Compound  Space group  System  measured  Functional  Remark  Result
(010) MoFeP surface  Pnma, orthorhombic  film 5.5 angstroms in thickness  -  optB88-vdW  doubtful  work function 4.49 eV
(001) TiSiGe surface  P2/c, monoclinic  film 9.0 angstroms in thickness  -  DFT (PBEsol)  -  surface energy 1.90 J/m²
(110) rock-salt TiN surface  Fm-3m, cubic  film 8.9 angstroms in thickness  -  revPBE  -  density of states within about 0.2 eV of the Fermi level 0.394 states/eV per atom
SrNiO2  Cmcm  (001) surface, 3.7 Å film  -  DFT (PBEsol)  -  mean distance to the nearest neighbour 1.964 Å; distance between the film's outermost nuclei 2.229 Å; shortest distance between two atoms 1.815 Å
(110) AlSb surface  F-43m, cubic  film 4.4 angstroms in thickness  -  PET-OMat-S (machine-learned potential)  -  surface energy 0.46 J/m²
(100) Cu2Sb surface  P4/nmm, tetragonal  film 6.1 angstroms in thickness  -  revPBE  -  work function 4.48 eV
NbAsO5  P4/nmm, tetragonal  -  -  DFT (PBE)  -  static dielectric constant 14.2
(0001) hcp Al surface  -  film 7.0 angstroms in thickness  bulk Al (Fm-3m): band gap = 0 eV (a metal, no gap)  DFT (PBE)  -  computed band gap 0.00 eV
(10-10) hexagonal PtPb surface  -  film 3.7 angstroms in thickness  -  DFT (PBE)  doubtful: it includes the strain energy of another functional's geometry  surface energy 0.67 J/m²
(11-20) wurtzite CdS surface  P63mc, hexagonal  film 6.2 angstroms in thickness  bulk CdS (wurtzite, P63mc): band gap = 2.5 eV (bulk)  DFT (PBE)  -  computed smallest direct gap 2.065 eV
Lu2TaNbO8  P2, monoclinic  -  -  DFT (PBEsol)  -  computed widest gap near the Fermi level 3.529 eV; computed gap between filled and empty levels 3.529 eV
Ni  -  film with its surfaces parallel to the (110) planes, thickness of about 7 Å, with substitution of the outermost Ni by Pt  -  DFT (PBE)  -  computed band gap 0.00 eV
GeSSe  P3m1, trigonal  -  -  PET-MAD-S 1.6+D3(BJ) (machine-learned potential)  -  volume 21.2 Å³ per atom
In2GaAlN4  Cm  -  -  DFT (PBEsol)  -  hole mass (harmonic mean over directions) 0.290 m_e
SnGeS2Se2  Pm, monoclinic  -  -  DFT (LDA)  doubtful: the gap is so narrow that the bands may be inverted  electron effective mass 0.43 electron masses
NaNbSe2  P63/mmc, hexagonal  Ba(Na), 25% Ba doping, +1.2% biaxial strain in the (0001) plane  -  hybrid DFT (HSE06)  -  computed gap between filled and empty levels 0.000 eV
Sn5Ge11  Pmm2, orthorhombic  V(Sn)× (site 1 of 3), 32-site supercell, μ_Sn at the Sn-rich limit  -  PET-OMat-S (machine-learned potential)  -  formation energy 2.32 eV
ScAlO3  R3c, rhombohedral  -  ScAlO3 (orthorhombic perovskite, Pnma): bulk modulus = 218 GPa (298 K)  DFT (PBEsol)  -  bulk modulus 191 GPa
Sr2HfTiO6  I4/m  (100) surface, 8.4 Å film  -  DFT (PBEsol)  -  electron affinity 3.18 eV
tetrataenite (NiFe)  -  (101) surface, film 12.1 angstroms in thickness  -  DFT (PBEsol)  -  work function 5.04 eV
CdZnSe2  Cm  (010) surface, 4.1 Å film  -  DFT (LDA)  -  ionization energy 6.11 eV
Y3In3GaAlN8  C222, orthorhombic  -  -  SevenNet-l3i5+D3(BJ) (machine-learned potential)  -  formation energy -0.76 eV per atom
SbAlSe3  P3m1  neutral Se vacancy (next to 3 Sb), 35-atom cell, from the pure elements  -  PBE+D3(BJ)  -  formation energy 1.52 eV
NbSiAs  -  film with its surfaces parallel to the (100) planes, thickness of about 10 Å, with substitution of the outermost As by Ge  -  DFT (PBEsol)  -  work function 4.57 eV
(11-20) Cd2SSe surface  R-3m, rhombohedral  film 7.8 angstroms in thickness  -  PET-OMat-S (machine-learned potential)  -  surface energy 0.42 J/m²
TiWAgCu2  I4mm  -  -  PET-OMat-S (machine-learned potential)  -  formation energy 0.22 eV per atom
(11-20) GaAl2Sb3 surface  P3m1, trigonal  film 8.7 angstroms in thickness  -  DFT (PBEsol)  -  mean distance to the nearest neighbour 2.647 Å; distance between the film's outermost nuclei 7.141 Å; shortest distance between two atoms 2.627 Å
Ge4SnSiN8  R3m, rhombohedral  -  -  DFT (PBEsol)  -  computed band gap 1.51 eV
MoCoSi  F-43m  Nb substituting for Mo, 1 in 8  -  DFT (PBEsol)  -  net spin moment of the cell 3.611 μB; largest spin moment on one atom 0.363 μB
(010) TaTiO4 surface  Cmmm, orthorhombic  film 6.8 angstroms in thickness  -  DFT (LDA)  doubtful: it includes the strain energy of another functional's geometry  surface energy 0.83 J/m²
Al3InPAs2Sb  Pmm2, orthorhombic  -  -  DFT (PBE)  doubtful  hole mass (harmonic mean over directions) 0.184 m_e
SbGaSe2Te  C2/m, monoclinic  -  -  vdW-DF-C09  -  density of states within about 0.2 eV of the Fermi level 0.298 states/eV per atom